Simulation summary

Q: What does GGA-PBEsol give for F₆InY (space group P4/mmm) (biaxial ε_∥ = -1.5%, (110) plane)?
A: The conduction-band effective mass is 0.57 mₑ.

Task: estimate the rSCAN result for C₂TaTiVW (space group Pm) (uniaxially strained by +2.25% along [100]).
Answer: mean density of states in a window of roughly ±0.4 eV centred on E_F 0.428 states/eV per atom

Q: What does GGA-PBEsol give for GaInO₅Zn₂ (space group P6₃/mmc) ((0001) in-plane biaxial strain of +3%, no out-of-plane cell relaxation)?
A: The average nearest-neighbour interatomic distance is 2.008 Å, the shortest Zn–neighbor distance in the first coordination shell is 1.991 Å and the maximum first-shell bond length around zinc is 2.048 Å.

Q: What does r²SCAN give for MgCd2ZnSe4 (space group Pm)?
A: The total energy with respect to the Amm2-ordered phase is 6.364 meV per atom.

Task: estimate the PW91 result for D023 MnPd₃ (space group I4/mmm) (collinear AFM, moments changing sign from one (001) plane to the next).
Answer: magnetic moment per atom 0.00 μ_B/atom

Task: estimate the GGA-PBEsol result for PdNi (space group R-3m) (+1.5% biaxial strain in the (0001) plane, other dimensions held).
Answer: magnetic moment per atom 0.50 μ_B/atom

When Ga2O3 (β, C2/m) is measured, the smallest direct gap is 4.9 eV (ARPES).
Q: What does GLLB-SC give for Ga₂O₃ (space group R-3)?
A: The calculated direct gap E_g,dir is 5.152 eV.

Task: estimate the GGA-PBE result for CsCu2I3 (space group Cmcm) (+1.5% biaxial strain in the (010) plane).
Answer: conduction-band effective mass 0.27 mₑ

Task: estimate the GW (G0W0@LDA) result for cubic Br₃CsPb (space group Pm-3m) (uniaxially strained by +3% along [110]).
Answer: calculated direct gap E_g,dir 2.570 eV

Q: What does GGA-PBE give for B₂Fe₅Ti₃ (space group P4/mbm)?
A: The largest single-site spin moment (m_max) is 0.330 μB.

Task: estimate the GGA-PBEsol result for LuO₈ScTa₂ (space group P2) (biaxial ε_∥ = -1.5%, (001) plane).
Answer: lattice constant a 4.816 Å, length of lattice vector b 5.593 Å, cell length c 5.207 Å, crystal density 8.415 g cm⁻³, average nearest-neighbour interatomic distance 1.957 Å and shortest Sc–neighbor distance in the first coordination shell 2.090 Å

Task: estimate the optB88-vdW result for AsGaLa₂Pd₂ (space group Imm2).
Answer: volume 23.5 Å^3/atom